Crystal, Case, Functional, Remark, Result
Li-Ti co-doped wurtzite GaN with 8.33% Li and 16.7% Ti on the cation sites, "stress-free, Ga36Ti8Li4N48 SQS supercell, one configuration, monodomain", r²SCAN+rVV10, -, clamped-ion piezoelectric constant e33 -0.95 C/m²; internal-strain part of the piezoelectric constant e33 2.02 C/m²; clamped-ion elastic constant C33 417 GPa
bond scission of adsorbed CHC(O)CO that gives CHC(C)O* and O* on iridium (100), -, rev-vdW-DF2, not checked against measurements, reaction energy (each species adsorbed separately) -0.02 eV